Simulation summary

## B1 indium(II) selenide, vanadium substituting for In, x_V = 12.5%
r²SCAN results
lattice constant a: 5.815 Å
mean distance from the doped site to its 6 nearest neighbours: 2.664 Å
change in volume per atom: -2.358 %

## TlCl (thallium monochloride) [Fm-3m], (001) slab, 19.0 Å thick film
LDA results
electron affinity: 3.2 eV

## MgNbIrNi [F-43m], Ru substituting for Ir, 1 in 8
HSE results
density of states within about 0.4 eV of the Fermi level: 0.624 states/eV per atom

## KOsOBr₄ [C2/m], two-dimensional structure, 2-layer-thick film
rVV10 results
calculated band gap: 0.0 eV

## (100)-oriented Ti₂NbGe₂ surface [P4/mbm], 10.2 Å thick film
HSE results
remark: doubtful: it includes the strain energy of another functional's geometry
surface energy: 2.5 J/m2

## ilmenite-type cadmium metastannate
OFR2 results
calculated widest gap near the Fermi level: 1.213 eV
calculated gap between filled and empty levels: 1.213 eV
expt.: band gap = 3.07 eV (ilmenite)

## Mg₂HfO₄ [Fd-3m], neutral Mg vacancy, 28-atom cell, chemical potentials of the pure elements
LDA results
remark: doubtful: it includes the strain energy of another functional's geometry
formation energy: 10.0 eV

## orthorhombic magnesium silicon nitride, Cl substituting for N (site 2 of 2), substitution level 1/16
vdW-DF-cx results
remark: doubtful: it includes the strain energy of another functional's geometry
substitution energy: 5.0 eV

## H₂V₂O₅ [C2/m]
LDA results
magnetic moment: 0.2 μB/atom

## Sc₆Zn₆Sn₂Si [C2/m]
PET-OMat-S (machine-learned potential) results
bulk modulus: 78 GPa

## NiAlGe [F-43m], (110) surface, 9.9 Å film
r2SCAN+rVV10 results
surface energy: 1.7 J/m2

## TaWS₄ [Pmmn], two-dimensional structure, 1-layer
HSE06+D3(BJ) results
density of states within about 0.2 eV of the Fermi level: 0.268 states/eV per atom

## Ni₃Au₂CuSn₆ [P-31m]
r2SCAN+rVV10 results
density of states within about 0.4 eV of the Fermi level: 0.406 states/eV per atom

## (10-11)-oriented Ca₂PbBr₆ surface [P-31m], 9.0 Å thick film
GGA-PBEsol results
electron affinity: 3.3 eV

## CaCoSi [P4/nmm]
LDA results
remark: doubtful: it includes the strain energy of another functional's geometry
formation energy: -0.5 eV/atom

## Mg₃Ir₂CuIn₃ [P-62m], Li substituting for Mg, substitution level 1/9
TM results
density of states within about 0.4 eV of the Fermi level: 0.397 states/eV per atom